Simulation summary

Calculations on an O atom (bonded to 1 In, 1 Ga and 1 Zn; 2.89 Å from the defect) at an O vacancy holding two H (charge 0; as two H on metals; the missing O was bonded to 1 In and 2 Ga; nearest metals In at 1.9 Å, Ga at 2.0 Å, Ga at 2.5 Å, Ga at 3.2 Å and Ga at 3.6 Å) in a-In–Ga–Zn–O with cation ratio In:Ga:Zn = 2:3:1 with LAK on r2SCAN geometries (remark: such values missed their lab check; a learned potential made the glass; includes a lasting rearrangement of the glass) yield a ¹⁷O quadrupolar coupling constant C_Q of 4.88 MHz.

Calculations on an O atom (bonded to 1 In and 2 Ga at 1.85 to 2.12 Å) in amorphous In-Ga-Zn oxide (In:Ga:Zn = 3:1:1) (defect-free, quenched sample 5) with LAK on r2SCAN geometries (remark: such values missed their lab check; a learned potential made the glass) yield a ¹⁷O quadrupolar coupling constant C_Q of 4.28 MHz.

With LAK on r2SCAN geometries, we obtain for an O atom (bonded to 3 In; 3.07 Å from the defect) at an O vacancy holding one H (charge -1; as H on metal; the missing O was bonded to 3 In; nearest metals In at 1.8 Å, In at 2.1 Å, In at 2.7 Å, In at 3.5 Å and In at 3.6 Å) in amorphous InZnO_x (In/Zn = 2/1) (remark: such values missed their lab check; a learned potential made the glass; it may ionize in a larger cell; metals trap two of the electrons, and in HSE06 such forms are almost never as stable as charge +1) a ¹⁷O quadrupolar coupling constant C_Q of 4.83 MHz.

With LAK on r2SCAN geometries, we obtain for an O atom (bonded to 3 Ga at 1.86 to 2.00 Å) in amorphous InGaO_x (In/Ga = 1/2) (undefected host, quenched structure no. 5) (remark: such values missed their lab check; a learned potential made the glass) a ¹⁷O quadrupolar coupling constant C_Q of 3.91 MHz.

Calculations on an O atom (bonded to 2 Ga and 1 Zn at 1.85 to 2.00 Å) in amorphous GaZnO_x (Ga/Zn = 1/1) (undefected host, quenched structure no. 5) with LAK on r2SCAN geometries (remark: such values missed their lab check; a learned potential made the glass; the sign means little, as η is near 1) yield a ¹⁷O quadrupolar coupling constant C_Q of -3.79 MHz.

With r2SCAN meta-GGA, we obtain for an O atom (bonded to 3 Ga; 3.70 Å from the defect) (the lower in coupling of 2 such) at an O vacancy holding one H (charge -1; as H on metal; the missing O was bonded to 4 Ga; nearest metals Ga at 1.4 Å, Ga at 1.8 Å, Ga at 2.3 Å, Ga at 2.5 Å and Ga at 3.3 Å) in amorphous InGaO_x (In/Ga = 1/5) (remark: such values missed their lab check; a learned potential made the glass; it may ionize in a larger cell; metals trap two of the electrons, and in HSE06 such forms are almost never as stable as charge +1) a ¹⁷O quadrupolar coupling constant C_Q of 3.23 MHz and a quadrupole asymmetry parameter η of 0.74.

Calculations on an O atom (bonded to 2 Ga and 1 Zn; 2.88 Å from the defect) at an O vacancy holding two H (charge +2; as one H on metal and a hydroxyl; the missing O was bonded to 4 Zn; nearest metals Zn at 1.8 Å, Zn at 1.9 Å, Zn at 2.1 Å, Zn at 2.4 Å and Zn at 3.4 Å) in amorphous GaZnO_x (Ga/Zn = 1/2) with LAK on r2SCAN geometries (remark: such values missed their lab check; a learned potential made the glass) yield a ¹⁷O quadrupolar coupling constant C_Q of 5.08 MHz.

With r2SCAN meta-GGA, we obtain for an O atom (bonded to 2 In and 1 Ga; 4.00 Å from the defect) at an O vacancy (charge +2; the missing O was bonded to 2 In and 1 Ga; nearest metals In at 2.3 Å, Ga at 2.3 Å, In at 2.4 Å, Ga at 3.2 Å and In at 3.4 Å) in amorphous InGaO_x (In/Ga = 3/1) (remark: such values missed their lab check; a learned potential made the glass; includes a lasting rearrangement of the glass) a ¹⁷O quadrupolar coupling constant C_Q of 5.27 MHz and a quadrupole asymmetry parameter η of 0.40.

Calculations on an O atom (bonded to 1 In, 1 Ga and 1 Zn; 3.89 Å from the defect) at interstitial H (charge -1; as a hydroxyl; nearest metals Ga at 2.4 Å, Ga at 2.5 Å, Ga at 2.6 Å, Ga at 3.0 Å and In at 3.1 Å) in a-In–Ga–Zn–O with cation ratio In:Ga:Zn = 1:4:1 with HSE06 on r2SCAN geometries (remark: such values missed their lab check; a learned potential made the glass; metals trap two of the electrons, and in HSE06 such forms are almost never as stable as charge +1) yield a ¹⁷O quadrupolar coupling constant C_Q of 5.04 MHz.

With HSE06 on r2SCAN geometries, we obtain for an O atom (bonded to 3 In and 1 Zn; 2.52 Å from the defect) at an O vacancy holding one H (charge -1; as H on metal; the missing O was bonded to 4 In; nearest metals In at 1.6 Å, In at 2.0 Å, In at 2.3 Å, In at 2.7 Å and In at 3.8 Å) in a-In–Ga–Zn–O with cation ratio In:Ga:Zn = 4:1:1 (remark: such values missed their lab check; a learned potential made the glass; it may ionize in a larger cell; metals trap two of the electrons, and in HSE06 such forms are almost never as stable as charge +1) a ¹⁷O quadrupolar coupling constant C_Q of 3.46 MHz.

Calculations on an O atom (bonded to 4 Zn at 1.91 to 1.99 Å) in amorphous InZnO_x (In/Zn = 1/3) (undefected host, quenched structure no. 7) with r2SCAN with semicore states (remark: such values missed their lab check; a learned potential made the glass) yield a ¹⁷O quadrupolar coupling constant C_Q of 2.96 MHz.

With r2SCAN with semicore states, we obtain for an O atom (bonded to 3 In at 2.03 to 2.07 Å) in a-In–Ga–Zn–O with cation ratio In:Ga:Zn = 3:2:1 (undefected host, quenched structure no. 4) (remark: such values missed their lab check; a learned potential made the glass) a ¹⁷O quadrupolar coupling constant C_Q of 5.51 MHz.

With LAK on r2SCAN geometries, we obtain for an O atom (bonded to 3 In and 1 Ga; 3.25 Å from the defect) at an O vacancy (charge 0; the missing O was bonded to 2 In and 2 Ga; nearest metals Ga at 1.3 Å, In at 1.9 Å, In at 2.2 Å, Ga at 2.6 Å and Ga at 3.6 Å) in amorphous InGaO_x (In/Ga = 1/1) (remark: such values missed their lab check; a learned potential made the glass; the sign means little, as η is near 1) a ¹⁷O quadrupolar coupling constant C_Q of -2.31 MHz.

With r2SCAN with semicore states, we obtain for an O atom (bonded to 1 Ga and 2 Zn at 1.82 to 1.97 Å) (the lower in coupling of 2 such) in amorphous GaZnO_x (Ga/Zn = 1/5) (undefected host, quenched structure no. 4) (remark: such values missed their lab check; a learned potential made the glass) a ¹⁷O quadrupolar coupling constant C_Q of 4.03 MHz.

Calculations on an O atom (bonded to 1 In and 2 Ga; 3.46 Å from the defect) at an O vacancy with one H 2.5 Å away (charge -1; as H on metal; the missing O was bonded to 4 In; the metals nearest to the vacant site are In at 1.9 Å, In at 2.0 Å, In at 2.5 Å, In at 2.7 Å and Ga at 3.6 Å) in amorphous InGaZnO4 of low density (5.53 g/cm³) with HSE06 on r2SCAN geometries (remark: such values missed their lab check; a learned potential made the glass; metals trap two of the electrons, and in HSE06 such forms are almost never as stable as charge +1; includes a lasting rearrangement of the glass) yield a ¹⁷O quadrupolar coupling constant C_Q of 6.08 MHz.

With r2SCAN meta-GGA, we obtain for an O atom (bonded to 2 Ga and 1 Zn; 3.03 Å from the defect) at an O vacancy (charge +2; the missing O was bonded to 2 Ga and 1 Zn; nearest metals Ga at 1.9 Å, Zn at 2.3 Å, Ga at 2.6 Å, Zn at 3.2 Å and Zn at 3.2 Å) in a-In–Ga–Zn–O with cation ratio In:Ga:Zn = 1:2:1 (remark: such values missed their lab check; a learned potential made the glass) a ¹⁷O quadrupolar coupling constant C_Q of 6.11 MHz and a quadrupole asymmetry parameter η of 0.08.